Simulation summary

Within ωB97M-V//ωB97X-D3(BJ), the gas-phase allyl–chloride exchange CpMo(CO)2(allyl) + TiCl₄ → CpMo(CO)2Cl + Ti(CH₂CHCH₂)Cl₃ (remark: not checked against measurements) is found to have a transition-state enthalpy at 298 K (relative to the separated reactants, singlet path, step 2 of 2) of 130.8 kJ/mol. Within DFT-r2SCAN, the F-43m InAs host with aluminum incorporated at 3.12% of the indium lattice positions (5.6×10²⁰ cm⁻³) (ordered doping with neutral centers, lattice parameters constrained to undoped r2SCAN+rVV10 values, excluding spin-orbit coupling) (remark: not checked against measurements) is found to have a band velocity relative to the undoped band's (corrected for the array's band folding, conduction band, at the level that one electron per dopant would reach) of 0.99, a spectral weight kept by the unfolded band (conduction band, at the level that one electron per dopant would reach) of 98 %, a share of the band on Al (conduction band, at the level that one electron per dopant would reach) of 0.9 % and a share of the band on the replaced atom before doping (conduction band, at the level that one electron per dopant would reach) of 2.0 %. A surface Zr atom (bonded to 6 O, and to N of the adsorbate; 0.8 Å below the adsorbate-free surface's top heavy atom) beside reacted Ta(NtBu)(NEt2)3 (split into C12H29N3Ta (on O and Zr) and C4H10N (on Zr)) on clean monoclinic ZrO₂(1̄11) surface (surface coverage 0.56 nm⁻²) was studied in PBEsol ΔSCF on r2SCAN+rVV10 geometries (remark: its lab check passed, but had no case like this; its calibration, in a metal, may not carry over; other products may be lower; less sure for a transition metal in a compound), where its core-level Zr 3d5/2 binding energy (from the vacuum level of the adsorbate-free surface, calibrated to one measured line) equals 186.54 eV. The reaction N-SiH2(NEt2)* + NH2 → N-SiH2(NEtCHMe)* + NH3 (hydrogen abstraction by a radical; following N-H* + SiH2(NEt2)2 → N-SiH2(NEt2)* + HNEt2; the grafted Si is bonded to one NH of the surface) on β-Si3N4(0001) with 6.0 NH2 and 6.0 NH per nm² (1.50 nm² cell) was studied in r2SCAN+rVV10 (remark: not checked against measurements; no other adsorption site was searched), where its adsorption energy before reaction (negative if bound) equals -0.12 eV.